orthorhombic ZnGeN₂ (Pna2₁) | r2SCAN meta-GGA | density ρ: 6.05 g/cm3 | decomposition energy (negative if stable): -231 meV per atom | cohesive energy per atom: 4.04 eV per atom
Nb₃SI₇ (C2/m) | r2SCAN+D4 | density ρ: 5.14 g/cm3 | decomposition energy (negative if stable): -18 meV per atom
AuPrBaS₃ (Cmcm) | r2SCAN+rVV10 | density ρ: 6.28 g/cm3 | decomposition energy (negative if stable): 30 meV per atom
Cu₇La₈O₁₉ (P-1) | r2SCAN+U | density ρ: 6.95 g/cm3 | decomposition energy (negative if stable): 26 meV per atom
AuBiPb₃SeS₄ (Cm) | rev-vdW-DF2 | density ρ: 7.64 g/cm3 | decomposition energy (negative if stable): 46 meV per atom
PbCs₂Ge (I-42d) | r2SCAN meta-GGA | density ρ: 5.16 g/cm3 | decomposition energy (negative if stable): 18 meV per atom | cohesive energy per atom: 2.36 eV per atom
AlBeAsTe (P6₃mc) | r2SCAN meta-GGA | density ρ: 4.34 g/cm3 | decomposition energy (negative if stable): 19 meV per atom
Al₉Sc₂Y (P4/mmm) | r2SCAN meta-GGA | density ρ: 3.29 g/cm3 | decomposition energy (negative if stable): 16 meV per atom | cohesive energy per atom: 4.17 eV per atom | DOS at the Fermi level: 0.29 per eV per atom
Sr3SnS4 (Pm-3m) | r2SCAN meta-GGA | density ρ: 3.94 g/cm3 | decomposition energy (negative if stable): 27 meV per atom | cohesive energy per atom: 4.51 eV per atom
Hf2Zr3C3 (P63/mmc) | r2SCAN meta-GGA | density ρ: 8.82 g/cm3 | decomposition energy (negative if stable): 45 meV per atom | cohesive energy per atom: 7.40 eV per atom | DOS at the Fermi level: 0.42 per eV per atom
Li₄Te (R-3m) | r2SCAN+rVV10 | density ρ: 2.59 g/cm3 | cohesive energy per atom: 2.42 eV per atom | DOS at the Fermi level: 0.198 per eV per atom
Al₂BaSb₄ (C2/m) | r2SCAN+rVV10 | density ρ: 4.78 g/cm3 | decomposition energy (negative if stable): 110 meV per atom | cohesive energy per atom: 3.40 eV per atom
FeTe (I-4m2) | r2SCAN+rVV10 | density ρ: 5.53 g/cm3 | decomposition energy (negative if stable): 197 meV per atom | cohesive energy per atom: 3.62 eV per atom [experimental value: FeTe (P4/nmm): density 6.8 g/cm³, cohesive energy 650 kJ/mol (heats of formation)]
LaSr₂O₃ (R-3m) | r2SCAN+rVV10 | density ρ: 5.17 g/cm3 | decomposition energy (negative if stable): 76 meV per atom | cohesive energy per atom: 5.78 eV per atom | DOS at the Fermi level: 0.18 per eV per atom
AlGaMgO₄ (P4₁22) | r2SCAN meta-GGA | density ρ: 4.44 g/cm3 | decomposition energy (negative if stable): 30 meV per atom | cohesive energy per atom: 5.60 eV per atom
BePt2S3 (I-4m2) | r2SCAN meta-GGA | density ρ: 7.92 g/cm3 | decomposition energy (negative if stable): 27 meV per atom
FeUC₂ (P4/nmm) | r2SCAN meta-GGA | density ρ: 11.39 g/cm3 | cohesive energy per atom: 6.48 eV per atom [experimental value: density 11.52 g/cm³ (tetragonal, X-ray)]
Au4CdP12 (P21/c) | r2SCAN meta-GGA | density ρ: 6.37 g/cm3 | decomposition energy (negative if stable): 61 meV per atom | cohesive energy per atom: 3.34 eV per atom
SiS (Cmc2₁) | r2SCAN+D4 | density ρ: 2.24 g/cm3 | decomposition energy (negative if stable): 76 meV per atom [experimental value: SiS (phase not stated): density 1.853 g/cm³ (288 K)]
GaCuGe₂P₄ (Pmm2) | r2SCAN+rVV10 | density ρ: 4.34 g/cm3 | cohesive energy per atom: 3.89 eV per atom | DOS at the Fermi level: 0.049 per eV per atom
PbAl9P9Te2S36 (P1) | r2SCAN+rVV10 | density ρ: 2.48 g/cm3 | decomposition energy (negative if stable): 35 meV per atom | cohesive energy per atom: 3.87 eV per atom
Fe3RuB16 (P2/m) | r2SCAN meta-GGA | density ρ: 4.96 g/cm3 | decomposition energy (negative if stable): 62 meV per atom | cohesive energy per atom: 6.03 eV per atom | DOS at the Fermi level: 0.25 per eV per atom
Y3Au3Bi4 (I-43d) | r2SCAN+rVV10 | density ρ: 11.05 g/cm3 | decomposition energy (negative if stable): -8 meV per atom | cohesive energy per atom: 4.23 eV per atom
pyrochlore Ta₂Ca₂O₇ | r2SCAN meta-GGA | density ρ: 6.48 g/cm3 | decomposition energy (negative if stable): 15 meV per atom | cohesive energy per atom: 6.95 eV per atom
BiSb₇O₁₉ (Pc) | r2SCAN meta-GGA | density ρ: 7.06 g/cm3 | decomposition energy (negative if stable): 13 meV per atom | cohesive energy per atom: 4.17 eV per atom
Ag₂Mg₅Sb₄ (Cmm2) | r2SCAN meta-GGA | density ρ: 4.73 g/cm3 | cohesive energy per atom: 2.57 eV per atom
In₉Er₇O₂₄ (R-3) | DFT-LDA | density ρ: 8.14 g/cm3
ScTeS (C2/m) | r2SCAN meta-GGA | density ρ: 4.12 g/cm3 | cohesive energy per atom: 4.61 eV per atom | DOS at the Fermi level: 0.103 per eV per atom
GaZn₃Mg₆ (P6₃mc) | revTPSS | density ρ: 3.58 g/cm3 | DOS at the Fermi level: 0.30 per eV per atom
MoWS₄ (P-6m2) | r2SCAN+rVV10 | density ρ: 5.73 g/cm3 | decomposition energy (negative if stable): 24 meV per atom | cohesive energy per atom: 5.38 eV per atom
TaW3 (Immm) | r2SCAN meta-GGA | density ρ: 18.62 g/cm3 | decomposition energy (negative if stable): 5 meV per atom | cohesive energy per atom: 8.06 eV per atom | DOS at the Fermi level: 0.34 per eV per atom
Hf₃NiS₆ (R-3) | r2SCAN meta-GGA | density ρ: 6.81 g/cm3 | decomposition energy (negative if stable): 81 meV per atom | DOS at the Fermi level: 0.21 per eV per atom